crystal & space group & system & method & remark & result \\
\hline
Pt at the Cu/TaN coincidence phase boundary, (111) plane of Cu against the N-terminated (0001) plane of WC-type TaN & - & lowest-energy site, one solute atom per 0.66 nm², 4:3 surface unit cell match, twist angle 30°, TaN strain -0.6% and -0.6% & r2SCAN & an idealized interface, with no sites tried inside the TaN & distance between the platinum solute and its closest copper neighbor 2.56 Å; Bader charge of the Pt solute -0.73 e; Hirshfeld magnetic moment of the Pt solute 0.00 μB; V$_{Voronoi}$ of the Pt solute 12.2 Å³ \\
chlorinated monoclinic HfO2(-111), with 9.2 Cl per nm² & - & ligand transfer Cl* + Si(CH3)3(NMe2) → NMe2* + SiCl(CH3)3, which hands NMe2 to a top Hf atom (originally bonded to 4 O and 3 Cl), 1.31 nm² cell & r2SCAN+rVV10 & a far lower form of the product probably exists; includes the strain of a crowded layer; the product has a lower form & product-state length of the new N-Hf bond 2.00 Å \\
bcc Mo Σ7(321)[$\bar{1}$11] symmetric tilt GB with Sn solute & - & substitutional at Mo site, 5.38 solute atoms/nm² & r2SCAN & the solute changed the boundary's structure & shortest Sn-Sn contact 2.73 Å; shortest Sn-Mo contact 2.78 Å; Bader charge of the Sn solute -0.11 e; increase in normal expansion over the pure, solute-free grain boundary 0.22 Å \\
vapor-phase oxidative addition (OA) step Rh(CH$_2$CHCH$_2$)(CO)$_2$ + SiH$_4$ → RhH(CH$_2$CHCH$_2$)(SiH$_3$)(CO)$_2$ & - & - & PW6B95-D3(BJ)//ωB97X-D3(BJ) & the same calculation in ωB97M-V missed its lab check on transition metals' reaction enthalpies & heat of reaction ΔH at 298 K -4.0 kJ mol⁻¹ \\
C & Fd-3m & Al on C's site next to Mg on C's site, charge 0, spin 1/2, about Cs symmetry, nucleus: C with 3 C at 1.48 to 1.63 Å, 1 Mg at 1.83 Å and 1 Al at 2.23 Å, 3.02 Å from the atom with the most spin, mean of 2 alike & r2SCAN on HSE06 geometries & - & Voronoi spin population of the atom 0.069 electrons \\
AlAs (F-43m) with S on 3.12% of the As sites (6.8×10²⁰ cm⁻³) & - & periodic array of neutral dopants, at the undoped r2SCAN lattice, no spin-orbit coupling & r2SCAN & not checked against measurements & rigid-band Fermi level above the CBM of the pristine host at the same electron density 0.328 eV; DOS(E$_F$) of the pristine host under equivalent rigid-band electron doping 3.6e+21 per eV per cm³ \\
bare W(100) following fluorine adsorption, 20.0 × 10¹⁴ cm⁻² F added & - & reaction HF(g) → F(surface) + 1/2 H2(g), surface area of 0.80 nm² per cell & RPBE//r2SCAN+rVV10 & r2SCAN+rVV10 missed its lab check; a rebuilt layer, which a real surface needn't reach; r2SCAN+rVV10's magnetism here may be an artefact & average ΔE of reaction over the coverage range from zero to the present coverage -0.80 eV \\
bare GaN(10-10) & - & surface Ga atom (bonded to H and 3 N; 0.1 Å below the adsorbate-free surface's top heavy atom) beside reacted B2H6 (rearranged), coverage 1.01 per nm² & HSE06 ΔSCF on r2SCAN+rVV10 geometries & its lab check passed, but had no case like this; its calibration, in a metal, may not carry over; other products may be lower & Ga 2p3/2 BE (vs. E$_{vac}$ of the adsorbate-free surface, one-point calibration to experiment) 1122.47 eV \\
amorphous InGaZnO4 (cooled at 3 K/ps) & - & Ga atom (bonded to 5 O at 1.85 to 2.03 Å) (the lower in coupling of 2 such), defect-free, quenched sample 6 & HSE06 on r2SCAN geometries & such values missed their lab check; a learned potential made the glass & gallium-71 quadrupolar coupling C_Q -17.9 MHz \\
shorted capacitor of wurtzite Al0.67Sc0.33N (0001) on Pt(111) and under Zr-ended ZrN(111) & - & 8 cation planes thick, ordered alloy with zigzag chains of the rarer cation, fcc Pt and rock-salt ZrN strained to fit the film, abrupt single-domain model, polarized away from the top interface, planes counted from the interface that the polarization points away from & r2SCAN+rVV10 & not checked against measurements & electronic density of states D(E$_F$) in cation layer 7 0.010 per eV per cation; electronic density of states D(E$_F$) in cation layer 8 0.020 per eV per cation \\
hydroxylated α-Al$_2$O$_3$(0001) with a bridging OH density of 15.3 nm⁻² & - & band of the symmetric C-H stretch of CH3 bonded to C (one mode per cell) at the reacting site after the step O-SiMe3* + ZnEt2 → O-ZnEt* + SiMe3Et (earlier: SiMe3(NMe2) binds at O-H and loses NMe2 as HNMe2), in-plane cell area of 1.4 nm² & r2SCAN+rVV10 & not checked against measurements; the product may have lower forms & infrared intensity per cell for polarization perpendicular to the surface 0.5 km/mol \\
OH-terminated α-cristobalite SiO$_2$(101) bearing 4.9 single Si–OH groups per square nanometer & - & C atom (in C6H18Cl2GeSbSi2; bonded to 3 H and Si; one of 6 alike) of the adsorbed product of the step O-GeCl3* + Sb(SiMe3)3 → O-GeCl2(Sb(SiMe3)2)* + SiMe3Cl (earlier: GeCl4 binds at O-H and loses Cl as HCl), adsorbed at a surface density of 0.61 × 10¹⁴ per cm² & r2SCAN ΔSCF on r2SCAN+rVV10 geometries & its lab check passed, but had no case like this; the product may have lower forms; less sure, as electrons probably drifted into a level that the hole pulls down & C 1s BE (vs. E$_{vac}$ of the adsorbate-free surface, one-point calibration to experiment) 289.68 eV \\
zinc-blende AlAs & F-43m & vacancy of As, net spin 0 μB at charge +1 and 1 μB at charge 0 & HISS & one charge is never the lowest (negative U); such values missed their lab check & Franck–Condon relaxation energy in charge state +1 after a vertical transition from charge state 0 0.67 eV; Huang–Rhys factor S for relaxation in charge state +1 from the geometry of charge state 0 43; effective harmonic phonon energy of the q = +1 potential energy curve in the +1/0 configuration coordinate diagram 15 meV; Franck–Condon relaxation energy in charge state 0 after a vertical transition from charge state +1 0.48 eV; Huang–Rhys factor S for relaxation in charge state 0 from the geometry of charge state +1 31; effective harmonic phonon energy of the q = 0 potential energy curve in the +1/0 configuration coordinate diagram 15 meV \\
amorphous ternary oxide containing indium and gallium in a mole ratio of 1 to 2 & - & In atom (with a share of the trapped electrons; neighbours O at 2.11, 2.23, 2.27 and 2.30 Å; nearest metal In at 2.82 Å; 4.13 Å from the defect) at interstitial H (charge -1; as a hydroxyl; nearest metals Ga at 2.5 Å, Ga at 2.6 Å, In at 2.7 Å, In at 3.2 Å and Ga at 3.2 Å) & LAK ΔSCF on r2SCAN geometries & not checked against measurements; a learned potential made the glass; metals trap two of the electrons, and in HSE06 such forms are almost never as stable as charge +1; without the cell's charged background, about 0.2 eV higher per unit of positive charge & ΔE$_B$(In 3d) with respect to the pristine-film In average -0.38 eV \\
neutral Si–N hydrolysis of Si(NH$_2$)$_2$(OH)-NHSiH$_3$ (Si3N4 cluster model) in water & - & without additional explicit water molecules, etchant 1 mol L⁻¹, associative route & ωB97M-V/SMD//B3LYP-D4 & this method missed its lab check; probably overstates the barrier, as another protonated group would leave first; ωB97M-V's Si-N barriers are far below those from measured etch rates & activation free energy at 25 °C (largest rise from the reactants or any earlier minimum) 100.9 kJ mol⁻¹; log10 k (Eyring, per bond, k in s⁻¹, 25 °C, pure water) -4.9 \\
4H-SiC & - & Mg incorporated on the Si sublattice neighboring O incorporated on the C sublattice (Mg$_\text{Si}$–O$_\text{C}$), 4H polytype, charge -1, spin 1/2, on the hexagonal site of C and the quasi-cubic site of Si, about Cs symmetry, nucleus: Si with 4 C at 1.89 to 1.90 Å, 2.7 Å from the atom with the most spin & HSE06 & the isotropic part lacks core polarization & ²⁹Si principal hyperfine coupling constant (smallest in magnitude) -35.6 MHz; intermediate-magnitude principal value of the ²⁹Si hyperfine tensor -36.4 MHz; largest-magnitude principal component of A(²⁹Si) -40.8 MHz \\
CH$_4$ dissociation to CH$_3$ + H on Ru(10$\bar{1}$5) with 7.4 preadsorbed CH$_3$ per nm² & - & in-plane cell area 1.35 nm² & rev-vdW-DF2 & this method missed its lab check on clean surfaces' barriers & activation energy from the adsorbed reactant 1.03 eV; reverse barrier referenced to the products adsorbed separately 0.50 eV; transition-state energy relative to the gas-phase reactant 0.83 eV; transition-state destabilization relative to the clean surface, both energies referenced to the gas (positive = less stable) 0.63 eV \\
amorphous ternary oxide containing indium and zinc in a mole ratio of 1 to 5 & - & O atom (bonded to 2 In and 2 Zn; 3.91 Å from the defect) at interstitial H (charge -1; as a hydroxyl; nearest metals Zn at 2.4 Å, Zn at 2.5 Å, Zn at 2.7 Å, Zn at 2.8 Å and In at 2.8 Å) & r2SCAN & such values missed their lab check; a learned potential made the glass; it may ionize in a larger cell; metals trap two of the electrons, and in HSE06 such forms are almost never as stable as charge +1; includes a lasting rearrangement of the glass & ¹⁷O C_Q 2.23 MHz; η (EFG) 0.40 \\
restructured bare β-Si$_3$N$_4$(0001) surface & - & one impact of a neutral 5 eV Cl atom, along the normal, targeting a point 0.1 Å from the highest Si, on a line 0.10 Å from Si 0.6 Å below the top and 1.66 Å from N at the top, slab at 0 K & r2SCAN & not checked against measurements; one trajectory, not a mean & lasting energy change of the relaxed slab holding the Cl and whatever left it, at rest, relative to the untouched slab and the free projectile -1.34 eV \\
unmodified RuO$_2$ (110) surface & - & ordered monolayer of the sulfonic acid C8H18O3S (R-SO3H → RSO3* + H*, R = octyl, H* on a surface anion), 1-molecule cell, 2.55 molecules/nm² & rev-vdW-DF2 & this kind of calculation missed its lab check; r2SCAN+rVV10's magnetism here may be an artefact; such tilts were far too large; without spin, though the layer may be magnetic & tilt angle of the tails relative to the surface normal 64 ° \\
amorphous ternary oxide containing indium and zinc in a mole ratio of 1 to 3 & - & O atom (bonded to 5 Zn; to 4 Zn without the defect; 2.71 Å from the defect) at an O vacancy (charge +2; the missing O was bonded to 4 Zn; nearest metals Zn at 1.5 Å, Zn at 1.9 Å, Zn at 2.8 Å, Zn at 2.9 Å and Zn at 3.0 Å) & r2SCAN & not checked against measurements; a learned potential made the glass; includes a lasting rearrangement of the glass; without the cell's charged background, about 0.2 eV higher per unit of positive charge; with the core hole its sign may differ & O 1s binding energy shift without final-state effects, relative to the O average in the defect-free film -0.01 eV; initial-state O 1s core-level shift (CLS) from the same atom's binding energy in the pristine structure 0.43 eV \\
Si & Fd-3m & cleavage through a sheet of P on Si sites in the (111) plane, 7.8 P per nm² or 1 per primitive cell of the plane, neutral cell, cut between atomic planes 2.36 Å apart & r2SCAN & on a k-mesh that may miss the band edges & theoretical bandgap at a rigid opening displacement of 0.25 Å 0.00 eV; theoretical bandgap at a rigid opening displacement of 0.33 Å 0.00 eV; theoretical bandgap at a rigid opening displacement of 0.45 Å 0.00 eV; theoretical bandgap at a rigid opening displacement of 0.65 Å 0.00 eV; theoretical bandgap at a rigid opening displacement of 0.9 Å 0.00 eV; theoretical bandgap at a rigid opening displacement of 1.4 Å 0.00 eV \\
monoclinic ZrO2 & P21/c & Pt on Zr's site, net spin 1 μB at charge -1 and 0 μB at charge -2, in a metastable form at charge -1 & HSE06 & one charge is never the lowest (negative U); the host also self-traps holes; from an extrapolated curve; such barriers missed their lab check, and real ones can be far lower & classical barrier for hole capture at charge state -2 (configuration-coordinate diagram) 0.46 eV \\
isolated Ir adatom on Pt(100) & - & - & r2SCAN+rVV10 & this method missed its lab check on metal adatoms; functionals disagree on its spin & energy of adsorption from the free atom (negative for stable adsorption) -6.199 eV \\
amorphous ternary oxide containing indium and gallium in a mole ratio of 2 to 1 & - & In atom (bonded to 5 O and 1 H; to 5 O without the defect; 2.08 Å from the defect) at an O vacancy holding one H (charge +1; as H on metal; the missing O was bonded to 2 In and 1 Ga; nearest metals Ga at 1.9 Å, In at 2.1 Å, In at 2.7 Å, In at 3.3 Å and In at 3.5 Å) & r2SCAN & not checked against measurements; a learned potential made the glass; without the cell's charged background, about 0.2 eV higher per unit of positive charge; with the core hole its sign may differ & In 1s binding energy shift without final-state effects, relative to the In average in the defect-free film 0.72 eV; initial-state In 1s core-level shift (CLS) from the same atom's binding energy in the pristine structure 0.59 eV \\
KTaO3 & Pm-3m & cubic perovskite structure, in tension along [100], other stresses relaxed & r2SCAN & past the first instability in r2SCAN & true axial stress σ$_t$ under 1% tensile strain 4.19 GPa; true axial stress σ$_t$ under 2.5% tensile strain 9.70 GPa; true axial stress σ$_t$ under 5% tensile strain 17.1 GPa; true axial stress σ$_t$ under 7.5% tensile strain 22.7 GPa; true axial stress σ$_t$ under 10% tensile strain 26.9 GPa; true axial stress σ$_t$ under 12.5% tensile strain 29.8 GPa \\
Si–O bond cleavage in Si(OSiH$_3$)(OH)F-OSiH$_3$ (SiO$_2$ cluster model) by HF with H$_3$PO$_4$ in aqueous solution & - & with 3 extra water molecules treated explicitly, 1 mol L⁻¹ preassembled etchant, via an associative pathway & ωB97M-V/C-PCM//B3LYP-D4 & this method missed its lab check & activation free energy at 25 °C (largest rise from the reactants or any earlier minimum) 47.5 kJ mol⁻¹; log10 of the pseudo-first-order Eyring rate constant per bond in s⁻¹ at 25 °C and 1 mol/L preassociated etchant 4.5 \\
hydroxylated bixbyite In2O3(111), with 3.4 bridging OH per nm² & - & reaction O-H* + SiH2Cl2 → O-SiH2Cl* + HCl (first ligand exchange), 1.78 nm² cell & r2SCAN+rVV10 & other bonds change too & final length of the Si-O bond formed in the reaction 1.57 Å \\
HfZrO$_4$ (hafnium zirconium oxide) & P2$_1$, No. 4 & Rh incorporated on the Hf sublattice (Rh$_\text{Hf}$), ordered phase of the alloy & DD-RSH-CAM & - & shortest Rh–O bond length, q = 0 1.93 Å; off-center displacement of Rh (charge state 0) 0.28 Å; shortest Rh–O bond length, q = -1 1.98 Å; off-center displacement of Rh (charge state -1) 0.34 Å; shortest Rh–O bond length, q = -2 2.07 Å; off-center displacement of Rh (charge state -2) 0.29 Å \\
the reaction NiCp(NO)* + H* → Ni(NO)* + CpH* on Ni(111) & - & - & harmonic transition-state theory on optB88-vdW//rev-vdW-DF2 & the same calculation in rev-vdW-DF2 missed its lab check on barriers; the path's real top is probably higher; only an estimate, as no saddle converged & base-10 logarithm of the per-site forward rate constant in s⁻¹ at 200 °C and unit coverages -0.3; base-10 logarithm of the per-site forward rate constant in s⁻¹ at 300 °C and unit coverages 1.9; base-10 logarithm of the per-site forward rate constant in s⁻¹ at 400 °C and unit coverages 3.4 \\
third transition state in the aqueous oxidation of the Si-H bond of SiH(NH2)2-H (a cluster model of hydrogen-rich nitride or polysilazane) by H2O2 & - & 3 further explicit waters, etchant at 1 mol/L, multistep oxidation; at this point: Si-O forms and H transfer & ωB97M-V/SMD//B3LYP-D4 & - & Si–H(leaving group) Wiberg bond index 0.83; intrinsic atomic orbital partial charge on the central silicon atom 1.26 e; IAO partial charge of the leaving hydrogen atom -0.24 e; bond order (Wiberg) of the nascent Si–O bond 0.08 \\
In/Nb-substituted BaTiO$_3$ in the perovskite structure (1 Ti-site In and 1 Ti-site Nb per 8 f.u.) & - & minimum-energy configuration among those sampled, fully optimized, Cm symmetry, a ≤ b ≤ c in pseudocubic notation & r2SCAN+rVV10 & not checked against measurements; the cell is polar, so this may be a frozen ferroelectric's response; includes local shifts around the defects & formal-charge ionic polarization 20.4 μC/cm² \\